{"formula": "a rearranged form of bare C54-TiSi2(001), after adsorbing 3.8 Br per nm²", "case": "1.57 nm² cell", "xc": "r²SCAN+rVV10", "remark": "a rebuilt layer, which a real surface needn't reach; from a provisional projection", "pre-modification mean ICOHP of intact back-bonds to Si and Ti at surface Ti sites that receive 1 added Br [eV]": -1.93, "average ICOHP of intact back bonds to Si and Ti after modification, for surface Ti bonded to 1 added Br [eV]": -1.63}